CaCoNiGe2 (space group I-4m2), neutral Ge interstitial, 25-atom cell
functional: HSE06
density of electronic states g(E) within roughly 0.4 eV on either side of the Fermi level: 0.281 states/eV per atom
spin polarization around the Fermi energy: 12.72 %
M_tot per cell: 7.189 Bohr magnetons
largest on-site spin moment: 1.660 Bohr magnetons

Pd₃NiSi₄ (space group Pm), point defect Si(Pd)⁰ (site 3 of 3), 32-atom simulation cell, with respect to the elemental phases
functional: PBEsol
defect formation enthalpy ΔHf: 2.59 eV

Cd2Zn3S3Se2 (space group R3m), (11-20) surface, 4.0 Å film
functional: r²SCAN
electron affinity χ: 3.50 eV

Pt₃Te₂ (space group R32)
functional: r²SCAN
E_form: -0.26 eV atom⁻¹